Q: What does r2SCAN+rVV10 give for Au₄Sr₃As₂ (#12)?
A: The mean interband ε2 from 800 to 2500 nm is 6.4.

Q: What does r2SCAN meta-GGA give for BiNiAs (#14)?
A: The mean interband ε2 from 800 to 2500 nm is 40.

Q: What does r2SCAN meta-GGA give for Sn₄Zn₃Ba₂Ge (#115)?
A: The mean interband ε2 from 800 to 2500 nm is 23.

Q: What does r2SCAN meta-GGA give for SnAuSe₂ (#166)?
A: The mean interband ε2 from 800 to 2500 nm is 13.